{"compound": "Cu2InSeS2(010) surface", "space_group": "Cc, #9", "system": "5.8 Å thick layer", "method": "DFT-r2SCAN", "surface energy [J/m2]": 0.60}